r2SCAN+U shifted to the HSE06 gap gives AgV(SO4)2 (space group No. 148) a direct absorption onset at α = 1 μm⁻¹ of 3.53 eV, a calculated absorption onset energy minus bandgap of 0.17 eV, a direct absorption onset at α = 10 μm⁻¹ of 5.43 eV, a direct contribution to the absorption coefficient at 589 nm of 0.00 per μm and a theoretical maximum power conversion efficiency of a 0.5 μm thick solar cell from direct absorption of 0.8 %.